Calculated properties

We ran DFT-LDA on the point defect V<sub>Cd</sub><sup>0</sup> (site 3 of 3) in ordered Cd<sub>0.6</sub>Zn<sub>0.4</sub>S<sub>0.8</sub>Te<sub>0.2</sub> (#44) (30 atoms per supercell, pure elements as reference) (remark: doubtful: it includes the strain energy of another functional's geometry) and found that its formation energy is 3.9 eV.

When the point defect Al<sub>S</sub><sup>0</sup> (2-fold site) in Al<sub>2</sub>S<sub>3</sub> (#109) (40-atom supercell, S-rich conditions) is calculated with PET-OMat-S (machine-learned potential), the formation energy is 6.9 eV.

When the point defect V<sub>Ir</sub><sup>0</sup> in Ir<sub>2</sub>Ru<sub>7</sub>Nb<sub>3</sub> (#115) (48 atoms per supercell, pure elements as reference) is calculated with MACE-MPA-0 (machine-learned potential), the formation energy is 3.2 eV.

When the point defect Ti<sub>Zr</sub><sup>0</sup> in ordered Zr<sub>0.5</sub>Ti<sub>0.5</sub>PdCuAl (#115) (32 atoms per supercell, pure elements as reference) is calculated with HSE06 hybrid DFT (remark: doubtful: it includes the strain energy of another functional's geometry), the formation energy is 0.4 eV.